First-principles data

compound; case; method; remark; result
reaction Ru(tmm)(CO)3* → Ru(CO)3* + tmm* on Ru(0001) precovered with 1.9 tmm per nm²; 1.59 nm² cell, tmm: trimethylenemethane; rev-vdW-DF2; "this method missed its lab check on clean surfaces' barriers; DFT didn't follow the whole path"; "activation barrier relative to the adsorbed reactant 1.18 eV; apparent activation barrier, referenced to the gas-phase reactant -2.02 eV"
reaction BO* → B* + O* on Si-terminated C54-TiSi2(111); -; optB88-vdW//rev-vdW-DF2; "the same calculation in rev-vdW-DF2 missed its lab check; the surface itself rearranges"; activation barrier relative to the adsorbed reactant 0.99 eV
isomerization of the cyclic adsorbate cyclo[CCCHCHCHCH]* to ring-opened CCHCHCHCHC* on Rh(111); -; optB88-vdW//rev-vdW-DF2; "the same calculation in rev-vdW-DF2 missed its lab check; the barrier may be too low, as DFT didn't follow the whole path"; activation barrier relative to the adsorbed reactant 0.84 eV
reaction cyclo[CH2CH2CH2CHCHCH]* → chd* + H* on Al-terminated γ-TiAl(110); chd: 1,3-cyclohexadiene; r²SCAN+rVV10//rev-vdW-DF2; "the same calculation in rev-vdW-DF2 missed its lab check; the slab's lower magnetic state isn't used"; activation barrier relative to the adsorbed reactant 1.06 eV
the reaction HCO* → CO* + H* on Al/Rh-terminated RhAl(110); -; optB88-vdW//rev-vdW-DF2; the same calculation in rev-vdW-DF2 missed its lab check; activation barrier relative to the adsorbed reactant 0.76 eV
ligand detachment step Al(N(CH3)2)(a) → Al(a) + N(CH3)2(a) on the Mo(110) slab; -; r²SCAN+rVV10//rev-vdW-DF2; the same calculation in rev-vdW-DF2 missed its lab check; activation barrier relative to the adsorbed reactant 0.64 eV
loss of one H atom from adsorbed Ti(CH3) to the N/Ti-terminated TiN(100) surface, leaving Ti(CH2)* and H*; -; rev-vdW-DF2; "this method missed its lab check; the program warned about an electronic state; the barrier may be too low, as DFT didn't follow the whole path; the top lies below the separated reactants or products"; activation barrier relative to the adsorbed reactant 0.59 eV
the reaction TiCpCl3* → TiCl3* + (Cp)* on Si-terminated TiSi(210) (axes b < c < a); -; r²SCAN+rVV10//rev-vdW-DF2; "the same calculation in rev-vdW-DF2 missed its lab check; DFT didn't follow the whole path"; "activation barrier relative to the adsorbed reactant 0.85 eV; apparent activation barrier, referenced to the gas-phase reactant -1.24 eV"
surface-mediated loss of the CH3C(O)CHC(CH2)O ligand, Co(CH3C(O)CHC(CH2)O)* → Co* + CH3C(O)CHC(CH2)O*, on Al/Co-terminated CoAl(110); -; RPBE//rev-vdW-DF2; "the saddle has no imaginary mode on a rigid slab; the program warned about an electronic state"; activation barrier relative to the adsorbed reactant 0.95 eV
the reaction AlFI* → AlI* + F* on Al/Ni-terminated NiAl(110); -; rev-vdW-DF2; this method missed its lab check; activation barrier relative to the adsorbed reactant 0.76 eV
the reaction Al(CH3CH(CH2)CH3)3* → Al(CH3CH(CH2)CH3)2* + CH3CH(CH2)CH3* on Al-terminated RuAl(100); -; rev-vdW-DF2; this method missed its lab check; "activation barrier relative to the adsorbed reactant 0.57 eV; apparent activation barrier, referenced to the gas-phase reactant -0.97 eV"
CH3CH2CH2CH2* → CH3CH2CH2CH* + H* on the Ni/Si-terminated NiSi(010) surface (lattice parameters b < a < c); -; RPBE//rev-vdW-DF2; -; activation barrier relative to the adsorbed reactant 1.53 eV
CH3CH(CH3)NCHCH3* → CH3CH(CH3)NCCH3* + H* on the Si-terminated CoSi2(111) surface; -; r²SCAN+rVV10//rev-vdW-DF2; "the same calculation in rev-vdW-DF2 missed its lab check; the barrier may be too low, as DFT didn't follow the whole path"; "activation barrier relative to the adsorbed reactant 0.43 eV; apparent activation barrier, referenced to the gas-phase reactant -1.07 eV"
formation of Mo(HF)(NH)F5* from Mo(NH2)F6* on the Mo/N-terminated (001) surface of β-Mo2N; -; RPBE//rev-vdW-DF2; only an estimate, as no saddle converged; activation barrier relative to the adsorbed reactant 1.20 eV
Ti(CH2)Cl3* → TiCl3* + CH2* on Al-terminated Al3Ti(110); -; rev-vdW-DF2; this method missed its lab check; activation barrier relative to the adsorbed reactant 0.70 eV
(CH3)3CN* → CH3C(CH2)(CH3)N* + H* on the Si-terminated (10-11) surface of hexagonal MoSi2; -; optB88-vdW//rev-vdW-DF2; "the same calculation in rev-vdW-DF2 missed its lab check; the surface itself rearranges"; activation barrier relative to the adsorbed reactant 1.82 eV
cyclo[C(CH2CH3)(SiH)CHCHCHCH]* decomposition to (EtCp)* and SiH* over Ni-terminated δ-Ni2Si(100) (indexed with b < a < c); -; RPBE//rev-vdW-DF2; -; activation barrier relative to the adsorbed reactant 0.60 eV
reaction TaCp(NH)(CO)* → TaCpN(CO)* + H* on N-terminated ε-TaN(10-11); -; optB88-vdW//rev-vdW-DF2; the same calculation in rev-vdW-DF2 missed its lab check; activation barrier relative to the adsorbed reactant 1.24 eV
the reaction CH2CCHCHCHCHCHCH* → CHCHCHCHCHCHCCH* + H* on Al-terminated θ-CuAl2(001); -; optB88-vdW//rev-vdW-DF2; the same calculation in rev-vdW-DF2 missed its lab check; activation barrier relative to the adsorbed reactant 1.81 eV
SiHBr3* → SiHBr2* + Br* on the Si-terminated TaSi2(10-12) surface; -; rev-vdW-DF2; "this method missed its lab check; a lower path, on which other bonds change too, may exist"; "activation barrier relative to the adsorbed reactant 0.33 eV; apparent activation barrier, referenced to the gas-phase reactant -0.17 eV"
elementary step NH2* + * → NH* + H* on Pt(111); -; rev-vdW-DF2; this method missed its lab check; activation barrier relative to the adsorbed reactant 1.15 eV
elementary step BHCl2* + * → BCl2* + H* on W(110); -; rev-vdW-DF2; this method missed its lab check; "activation barrier relative to the adsorbed reactant 0.49 eV; apparent activation barrier, referenced to the gas-phase reactant -1.98 eV"
elementary step CH2CC* + * → CHCC* + H* on Cu(111); -; r²SCAN+rVV10//rev-vdW-DF2; the same calculation in rev-vdW-DF2 missed its lab check; activation barrier relative to the adsorbed reactant 1.43 eV
SiH3OC(CH3)(CHC(CH3)(O))* → acac* + SiH3* on the Si-terminated NiSi2(111) surface; acac: acetylacetonate; optB88-vdW//rev-vdW-DF2; "the same calculation in rev-vdW-DF2 missed its lab check; a lower, chelated state may have been missed"; activation barrier relative to the adsorbed reactant 0.95 eV